Calculated properties

Task: estimate the r2SCAN+rVV10 result for a single Cu adatom on a bilayer of Ni adopting the in-plane lattice of Cu(111) (remark: this method missed its lab check on metal adatoms; the added element's arrangement is assumed).
Answer: adatom binding energy relative to the free atom (negative = bound) -3.309 eV